Simulation summary

compound; case; theory; remark; result
perovskite BaTiO₃ with 1 Al and 1 Nb both substituting for Ti per 8 formula units; stress-free monoclinic Cm phase, most stable ordering found, pseudocubic frame with a ≤ b ≤ c; PBEsol on r²SCAN+rVV10 geometries; not checked against measurements; "mean Born effective charge of Nb along a 8.10 e; mean Born effective charge of Nb along b 8.10 e; mean Born effective charge of Nb along c 6.29 e; mean Born effective charge of Al along a 4.18 e; mean Born effective charge of Al along b 4.18 e; mean Born effective charge of Al along c 4.18 e"
perovskite BaZrO₃ with 1 Mg and 2 Nb both substituting for Zr per 8 formula units; minimum-energy configuration among those sampled, fully optimized, P4/m symmetry, a ≤ b ≤ c in pseudocubic notation; PBEsol on r²SCAN+rVV10 geometries; "not checked against measurements; its symmetry isn't settled"; "mean Born effective charge of Nb along a 7.33 e; mean Born effective charge of Nb along b 6.68 e; mean Born effective charge of Nb along c 6.68 e; mean Born effective charge of Zr along a 6.15 e; mean Born effective charge of Zr along b 6.26 e; mean Born effective charge of Zr along c 6.26 e"